Computed values

Q: What does MACE-MPA-0 (machine-learned potential) give for Ir$_6$TaScB [F-43m]?
A: The ΔH$_f$ is -0.71 eV atom⁻¹.

Q: What does rigid-ion Morse (force field) give for Al$_3$ScMg$_2$O$_8$ [R-3m]?
A: The frequency of the lowest Γ-point optical mode (negative values denote imaginary frequencies) is 191.0 cm^-1.

Q: What does MACE-MPA-0 (machine-learned potential) give for CoNaF$_4$ [Cmmm] (-0.5% equibiaxial strain in (001))?
A: The volume is 14.0 Å3/atom.

Task: estimate the GLLB-SC result for GeSiO4 [C2] (+0.8% biaxial strain in the (001) plane).
Answer: conduction-band effective mass 0.65 m0

Task: estimate the LDA result for PbGe$_3$ [P-4m2].
Answer: second-order elastic constant C$_{33}$ 91.58 GPa, second-order elastic constant C$_{44}$ 43.05 GPa, Poisson's ratio (Hill) 0.243, longitudinal sound speed in the polycrystalline material 3.867 km/s, shear sound speed (polycrystalline) 2.254 km/s and θ$_D$^el 253.2 K

Task: estimate the PBE0@PBE result for Zn$_3$MgS$_2$Se$_2$ [P3m1] (under uniaxial strain of +2% in the [1-100] direction).
Answer: theoretical electronic band gap 3.32 eV

Task: estimate the PBEsol result for a sheet of SnGeSe4.
Answer: conduction band minimum below the vacuum level 5.54 eV

Q: What does PBEsol give for Zn2HgSeTe2 [I-4m2]?
A: The second-order elastic constant C$_{33}$ is 66.80 GPa, the second-order elastic constant C$_{44}$ is 27.82 GPa, the Poisson's ratio (Hill) is 0.324, the longitudinal sound speed in the polycrystalline material is 3.460 km/s, the shear sound speed (polycrystalline) is 1.767 km/s and the θ$_D$^el is 194.0 K.

Task: estimate the rev-vdW-DF2 result for W$_2$Se$_3$S [Cm] (+2.4% equibiaxial strain in (001)).
Answer: strain energy E$_s$ 15.39 meV/atom and mean in-plane stress σ$_∥$ (positive = tensile) 5.184 GPa

Task: estimate the PET-OMat-S (machine-learned potential) result for AlGaInSb$_3$ [P3m1] (+1% equibiaxial strain in (0001)).
Answer: frequency of the lowest Γ-point optical mode (negative values denote imaginary frequencies) 33.09 cm^-1

Task: estimate the vdW-DF-cx result for Mn$_2$SeTe [P2/m].
Answer: largest atomic spin magnetic moment 4.098 μB

Q: What does MACE-MPA-0 (machine-learned potential) give for a two-dimensional crystal of MoSeTe (ε$_{biax}$ = +4.8% in plane)?
A: The frequency of the lowest Γ-point optical mode (negative values denote imaginary frequencies) is 119.3 cm^-1.

Q: What does PBE give for TaHfCSi [R3m] (-1.2% equibiaxial strain in (0001))?
A: The strain along the (0001) plane normal is 1.423 %.

Q: What does PBE give for WNa$_3$N$_3$ [Cc] (+1.5% equibiaxial strain in (010))?
A: The distance from sodium to the furthest atom in its first coordination sphere is 2.946 Å and the strain along the (010) plane normal is -1.438 %.

Q: What does PET-OMat-S (machine-learned potential) give for TaWMo₂P₄ [#25]?
A: The volume is 14.9 Å3/atom.

Q: What does PBE give for wurtzite AlN (under uniaxial strain of -1.5% in the [11-20] direction)?
A: The conduction-band effective mass is 0.30 m0.

Q: What does PBEsol give for BNbC$_2$ [P6$_3$mc]?
A: The ΔH$_f$ is 0.54 eV atom⁻¹.

Q: What does PBEsol give for SnTiSr$_2$O$_6$ [I4/m] (+2.4% equibiaxial strain in (001))?
A: The conduction-band effective mass is 0.58 m0.

Q: What does PBE give for Al$_8$FeLa$_2$ [P4/mmm]?
A: The volume is 20.0 Å3/atom.

Q: What does PBEsol give for tetragonal ZrH$_2$?
A: The DOS within ~0.2 eV of E$_F$ is 0.192 states/eV per atom, the free-carrier plasma energy averaged over all directions is 3.744 eV, the intraband plasma energy for polarisation parallel to the basal plane is 3.687 eV, the Drude plasma energy ħω_p along the c axis is 3.856 eV, the ρ × λ (directional average) is 19.67 10⁻¹⁶ Ω m² and the product of resistivity and electron mean free path in the ab plane is 20.30 10⁻¹⁶ Ω m².

Task: estimate the r2SCAN+rVV10 result for a two-dimensional crystal of Ge$_2$SeTe (ε$_{biax}$ = +3% in plane).
Answer: conduction band minimum below the vacuum level 3.77 eV

Experiment gives FeNi3 (Cu3Au type, Pm-3m) a saturation moment per atom of 1.2 μB (ordered, approximate).
Q: What does PBE give for FeNi$_3$ [Pmmn]?
A: The total magnetic moment per atom is 1.18 μB per atom.

As measured, Mg3As2 (cubic, Ia-3) has a band gap of 2.6 eV.
Q: What does HSE06 give for Mg$_3$As$_2$ [Pn-3m]?
A: The theoretical electronic band gap is 1.30 eV.

Q: What does MACE-MPA-0 (machine-learned potential) give for Ga$_2$AlScO$_6$ [Cm]?
A: The bulk modulus B$_0$ is 136 GPa.